According to r2SCAN meta-GGA, cubic TmCu₃Ni₄O₁₂ in #204 has a highest Γ-point phonon frequency without LO–TO splitting of 658 cm^-1.